{"formula": "Na2MoF6", "sg": "P42/mnm", "xc": "r2SCAN+U", "average spin moment per Mo atom including induced moments [Bohr magnetons]": 2}
{"formula": "trirutile LiNiFeF6", "sg": "P4_2nm", "xc": "r2SCAN+U", "average spin moment per Ni atom including induced moments [Bohr magnetons]": 2, "average spin moment per Fe atom including induced moments [Bohr magnetons]": 5}
{"formula": "CrBe12", "sg": "I4/mmm", "xc": "DFT (r2SCAN)", "average spin moment per Cr atom including induced moments [Bohr magnetons]": 1.95}
{"formula": "Cs3WF6", "sg": "P4/mnc", "xc": "r2SCAN+U", "average spin moment per W atom including induced moments [Bohr magnetons]": 3}
{"formula": "AgMgCo2F8", "sg": "Amm2", "xc": "r2SCAN+U", "average spin moment per Ag atom including induced moments [Bohr magnetons]": 1, "average spin moment per Co atom including induced moments [Bohr magnetons]": 3}
{"formula": "BaFe2Nb4O14", "sg": "P-1", "xc": "r2SCAN+U", "average spin moment per Fe atom including induced moments [Bohr magnetons]": 5}
{"formula": "MgAlCrO4 spinel", "sg": "Imma", "xc": "r2SCAN+U", "average spin moment per Cr atom including induced moments [Bohr magnetons]": 3}
{"formula": "Co(C2H8N2)(C2O4)", "sg": "P-1", "xc": "r2SCAN+rVV10", "average spin moment per Co atom including induced moments [Bohr magnetons]": 3}
{"formula": "C26H30Cu2N4O10", "sg": "P-1", "xc": "r2SCAN+rVV10", "average spin moment per Cu atom including induced moments [Bohr magnetons]": 1}
{"formula": "WCrAl", "sg": "P3m1", "xc": "DFT (r2SCAN)", "remark": "With all its spins parallel, the crystal lies 166 meV per spin above this order in r2SCAN, which is far less than in the model. So its spins don't follow the model, and none of these values can be relied on", "average spin moment per Cr atom including induced moments [Bohr magnetons]": 1.45}
{"formula": "Sr3CuMnO6", "sg": "C2/c", "xc": "r2SCAN+U", "average spin moment per Cu atom including induced moments [Bohr magnetons]": 1, "average spin moment per Mn atom including induced moments [Bohr magnetons]": 3}
{"formula": "Na2NiCoF6", "sg": "P21/c", "xc": "r2SCAN+U", "average spin moment per Ni atom including induced moments [Bohr magnetons]": 2, "average spin moment per Co atom including induced moments [Bohr magnetons]": 3}